## orthorhombic Y2ScRhGa3Ge2 (Amm2)
r2SCAN results
main component V_zz of the EFG tensor at Y: 2.43 ×10²¹ V/m²
asymmetry parameter of the electric field gradient at Y: 0.34
main component V_zz of the EFG tensor at Sc: 1.10 ×10²¹ V/m²
asymmetry parameter of the electric field gradient at Sc: 0.09
absolute value of the nuclear quadrupole coupling constant of scandium: 5.84 MHz
Sc NQR frequency ν_NQR (highest line): 1.25 MHz

## trigonal Cs3AgPb2Br9 (cesium silver lead bromide) (P-3m1)
r2SCAN+rVV10 results
L*: 37
CIELAB red-green coordinate a*: 0.00
b*: -9
CIELAB chroma C*: 9

## CdGaON (Pca21)
r2SCAN + spin-orbit coupling results
SOC-induced valence-band spin splitting: 7 meV
spin-splitting coefficient α_VB: 0.25 eV Å
conduction band spin-splitting energy: 0.00 meV

## tetragonal La2PdAu3Si4 (lanthanum palladium gold silicide) (P-4m2)
r2SCAN results
number of electrons in occupied 5d states per Au atom: 9.5
occupied Au 5d band center relative to the Fermi level: -5.94 eV
number of electrons in occupied 3p states per Si atom: 2.9
occupied Si 3p band center relative to the Fermi level: -3.64 eV

## orthorhombic NbRh2Au intermetallic (Pmmn)
r2SCAN results
unscreened Drude plasma energy: 3.73 eV
unscreened plasma energy (minimum over polarisation directions): 3.06 eV
lowest plasmon frequency: 12.73 eV
percentage of solar radiation absorbed by an opaque slab: 39 %
luminous transmittance T_lum for a 10 nm thin film: 14 %
width of the hyperbolic frequency range: 0.00 eV

## orthorhombic Ba4TiIrO8 (barium titanium iridium oxide) (Cmmm)
r2SCAN shifted to the HSE06 gap results
refractive index n_a at 589 nm: 2.38
refractive index at 589 nm for light polarized along b: 2.30
index of refraction along c at a wavelength of 589 nm: 2.35

## hexagonal Sc4C2PS (P-6m2)
r2SCAN results
real dielectric function ε_1(633 nm): 8.4
Im(ε) at 633 nm: 8.1

## La2NiAu3Sn4 (P-4m2)
r2SCAN results
average volume per atom: 23.6 Å³ per atom

## Ba2AgCuSe2F2 (P-4m2)
r2SCAN + spin-orbit coupling results
SOC-induced valence-band spin splitting: 0.00 meV
conduction band spin-splitting energy: 0.00 meV

## Na4UO2(CO3)3 (P-3c1)
r2SCAN results
number of electrons in occupied 2p states per O atom: 4.7
band center ε_2p − E_VBM of occupied O states: -2.47 eV

## Cs2PbYbCl6 (Fm-3m)
HSE06 results
calculated electronic band gap: 2.51 eV

## NbCo2Ir (Ama2)
r2SCAN results
ΔE_f: -0.25 eV/atom

## rhombohedral SrCuF6 (strontium copper fluoride) (R-3m)
r2SCAN results
maximum ρλ over the transport axes: 49.4 ×10⁻¹⁶ Ω m²
charge-current spin polarization P_j: 100 %

## La3Si5 (P-62c)
r2SCAN results
nearest-neighbour Si–Si distance: 2.37 Å
closest La–Si contact distance: 3.17 Å

## monoclinic Au8Sn2Ge (gold tin germanide) (C2/m)
r2SCAN results
width of the hyperbolic frequency range: 0.00 eV
average interband ε₂ between 800 and 2500 nm: 60

## tetragonal Ni3Cu intermetallic (I4/mmm)
r2SCAN results
average volume per atom: 10.7 Å³ per atom

## trigonal FeAuSn2 intermetallic (P-3m1)
r2SCAN results
magnitude of the spin contribution to the iron magnetic moment in the presence of SOC: 2.65 μ_B

## triclinic Hf2Ti4TaNb2 intermetallic (P-1)
r2SCAN results
number of electrons in occupied 5d states per Hf atom: 3.1
occupied Hf 5d band center relative to the Fermi level: -1.61 eV
number of electrons in occupied 3d states per Ti atom: 2.9
occupied Ti 3d band center relative to the Fermi level: -1.49 eV
number of electrons in occupied 5d states per Ta atom: 4.0
occupied Ta 5d band center relative to the Fermi level: -1.71 eV

## tetragonal CuAgZn2 intermetallic (I-4m2)
r2SCAN results
average volume per atom: 14.1 Å³ per atom

## Ba2LaMnTe5 (Cmc21)
r2SCAN+rVV10 results
C11: 60.6 GPa
C12: 22.5 GPa
C13: 27.1 GPa
C22: 49.5 GPa
C23: 20.0 GPa
C33: 46.2 GPa

## tetragonal Ca3LaGa4 intermetallic (P4/mmm)
r2SCAN results
maximum ρλ over the transport axes: 15.0 ×10⁻¹⁶ Ω m²

## Ta4ZnC3 (P63/mmc)
r2SCAN results
real dielectric function ε_1(633 nm): 6.7
Im(ε) at 633 nm: 23

## SrPt2GaSi (P4/nmm)
r2SCAN results
closest Pt–Si contact distance: 2.42 Å
closest Pt–Ga contact distance: 2.59 Å
closest Sr–Pt contact distance: 3.26 Å

## trigonal ScPt3Zn2 intermetallic (P-3m1)
r2SCAN results
D(E_F) with spin-orbit interaction: 0.48 per eV per atom
E_coh (SOC): 4.54 eV/atom

## orthorhombic PtAgAu2 intermetallic (Cmmm)
r2SCAN results
main component V_zz of the EFG tensor at Ag: -3.56 ×10²¹ V/m²
asymmetry parameter of the electric field gradient at Ag: 0.86

## full-Heusler Rh2HfIn
r2SCAN results
magnitude of the spin contribution to the rhodium magnetic moment in the presence of SOC: 0.16 μ_B
net spin magnetisation including spin-orbit coupling: 0.34 μB per formula unit

## Ba4InNb3O12 (Im-3m)
r2SCAN results
barium 5d density of states at the Fermi energy per eV per barium atom: 0.039
indium 5s density of states at the Fermi energy per eV per indium atom: 0.002
indium 5p density of states at the Fermi energy per eV per indium atom: 0.010
niobium 4d density of states at the Fermi energy per eV per niobium atom: 1.30
oxygen 2p density of states at the Fermi energy per eV per oxygen atom: 0.088

## hexagonal BaBr2
r2SCAN+rVV10 results
electron DOS effective mass: 0.57 mₑ
N_C (300 K): 1.1e+19 per cm³
splitting between the lowest and second-lowest conduction bands: 0.91 eV
hole mass: 2.2 mₑ
density-of-states mass m_d* for holes: 9.2 mₑ
effective density of states for holes at T = 300 K: 7e+20 per cm³

## hexagonal Ca3C3Se (P-6m2)
r2SCAN results
average electron effective mass: 1.30 mₑ

## monoclinic CaTiO(PO4) (C2/c)
r2SCAN+U results
absolute value of the nuclear quadrupole coupling constant of titanium: 41.4 MHz
Ti NQR frequency ν_NQR (highest line): 8.86 MHz
main component V_zz of the EFG tensor at P: -0.49 ×10²¹ V/m²
asymmetry parameter of the electric field gradient at P: 0.90

## U2Se3S (C2/m)
HSE06 results
calculated smallest direct gap: 2.06 eV

## orthorhombic Na2UO4 (sodium uranium oxide) (Pccn)
r2SCAN shifted to the HSE06 gap results
RI (long-wavelength limit): 1.86
optical permittivity ε_opt: 3.46
refractive index at a wavelength of 589 nm: 1.90
Δn (long-wavelength limit): 0.010
birefringence (λ = 589 nm): 0.011
Abbe number: 26